First-principles data

We ran PBEsol+D3 on Al3As2Sb (P3m1) and found that its transverse speed of sound in a polycrystal is 3.003 km/s and its elastic Debye temperature is 340.5 K.
When Al6PAs5 (P-4m2) is calculated with GGA-PBEsol, the transverse speed of sound in a polycrystal is 3.402 km/s and the elastic Debye temperature is 399.4 K.
We ran BEEF-vdW on Co2PtNiAl2 (P4mm) and found that its transverse speed of sound in a polycrystal is 2.978 km/s and its elastic Debye temperature is 427.5 K.
When Mg2Cd2BeSe5 (Imm2) is calculated with GGA-PBEsol, the transverse speed of sound in a polycrystal is 2.020 km/s and the elastic Debye temperature is 231.8 K.
We ran PET-MAD-S 1.6 (machine-learned potential) on Zr8Se3S (Imm2) and found that its transverse speed of sound in a polycrystal is 2.553 km/s and its elastic Debye temperature is 305.3 K.
We ran PET-OMat-S (machine-learned potential) on RbMgAsBr5Cl (P1) and found that its transverse speed of sound in a polycrystal is 1.392 km/s and its elastic Debye temperature is 140.9 K.
When RbKSe5 (Cm) is calculated with r²SCAN, the transverse speed of sound in a polycrystal is 1.581 km/s and the elastic Debye temperature is 167.7 K.
We ran PET-OMAD-S+D3(BJ) (machine-learned potential) on Si2SeS3 (C2) and found that its transverse speed of sound in a polycrystal is 2.597 km/s and its elastic Debye temperature is 309.8 K.
When LaCo2PtAl2 (Cccm) is calculated with GGA-PBEsol, the transverse speed of sound in a polycrystal is 2.961 km/s and the elastic Debye temperature is 389.7 K.
We ran GGA-PBEsol on BaLaCoO4 (I4mm) and found that its transverse speed of sound in a polycrystal is 2.890 km/s and its elastic Debye temperature is 400.9 K.
We ran PET-OMat-S+D3(BJ) (machine-learned potential) on Zn3CdSSe2Te (Pm) and found that its transverse speed of sound in a polycrystal is 2.006 km/s and its elastic Debye temperature is 230.1 K.
When Co4RuWSi4 (Cmmm) is calculated with HSE, the transverse speed of sound in a polycrystal is 2.473 km/s and the elastic Debye temperature is 364.3 K.
When FrLiZnTeSe (C222_1) is calculated with GGA-PBEsol, the transverse speed of sound in a polycrystal is 1.570 km/s and the elastic Debye temperature is 170.2 K.
We ran GGA-PBEsol on Cs2Na3LiAsP (Pm) and found that its transverse speed of sound in a polycrystal is 1.374 km/s and its elastic Debye temperature is 147.2 K.
We ran PET-OMat-S+D3(BJ) (machine-learned potential) on BeZn3S4 (P-43m) and found that its transverse speed of sound in a polycrystal is 3.197 km/s and its elastic Debye temperature is 405.6 K.
We ran GGA-PBEsol on Be2Si2PAs3 (C2) and found that its transverse speed of sound in a polycrystal is 4.032 km/s and its elastic Debye temperature is 505.1 K.
We ran GGA-PBEsol on In2AlPAs2 (P3m1) and found that its transverse speed of sound in a polycrystal is 2.599 km/s and its elastic Debye temperature is 293.6 K.
When Nb10MnRe (I4/mmm) is calculated with MACE-MPA-0 (machine-learned potential), the transverse speed of sound in a polycrystal is 2.060 km/s and the elastic Debye temperature is 268.5 K.
When CuCd2As2O8 (P-1) is calculated with GGA-PBEsol, the transverse speed of sound in a polycrystal is 2.069 km/s and the elastic Debye temperature is 289.3 K.
We ran GGA-PBEsol on MnRhF6 (R-3) (remark: not the ground state) and found that its transverse speed of sound in a polycrystal is 1.630 km/s and its elastic Debye temperature is 237.1 K.
We ran PET-MAD-S 1.6 (machine-learned potential) on CsRbSbF5 (Amm2) and found that its transverse speed of sound in a polycrystal is 1.418 km/s and its elastic Debye temperature is 173.9 K.
We ran PET-MAD-S 1.6 (machine-learned potential) on Ti2NbAl9 (Fmmm) and found that its transverse speed of sound in a polycrystal is 4.909 km/s and its elastic Debye temperature is 642.5 K.
We ran GGA-PBEsol on Sc3Mn2Zn (P4/mmm) and found that its transverse speed of sound in a polycrystal is 2.709 km/s and its elastic Debye temperature is 353.4 K.
When SrGa2S2Se2 (Cccm) is calculated with GGA-PBEsol, the transverse speed of sound in a polycrystal is 2.266 km/s and the elastic Debye temperature is 257.4 K.
We ran GGA-PBEsol on Na3TaS2Se2 (Fmm2) and found that its transverse speed of sound in a polycrystal is 1.460 km/s and its elastic Debye temperature is 169.3 K.
We ran PET-OMAD-S (machine-learned potential) on Ca2SnPtO6 (C2/m) and found that its transverse speed of sound in a polycrystal is 3.181 km/s and its elastic Debye temperature is 464.9 K.
We ran HISS on K2Li4BiSb (Pmm2) and found that its transverse speed of sound in a polycrystal is 1.876 km/s and its elastic Debye temperature is 202.8 K.
When Na2GeBr2Cl2 (Cmmm) is calculated with HISS, the transverse speed of sound in a polycrystal is 1.788 km/s and the elastic Debye temperature is 196.6 K.
When Ag2CdGeS2TeSe (P1) is calculated with PET-MAD-S 1.6 (machine-learned potential), the transverse speed of sound in a polycrystal is 1.622 km/s and the elastic Debye temperature is 184.2 K.
When BaIn2Te2Se2 (C2) is calculated with BEEF-vdW, the transverse speed of sound in a polycrystal is 1.542 km/s and the elastic Debye temperature is 153.5 K.
We ran r²SCAN on Ru4CoNi5 (P2/m) (remark: doubtful) and found that its transverse speed of sound in a polycrystal is 3.404 km/s and its elastic Debye temperature is 492.9 K.
When bismuth niobate (C2/c) is calculated with GGA-PBEsol, the transverse speed of sound in a polycrystal is 2.677 km/s and the elastic Debye temperature is 380.1 K.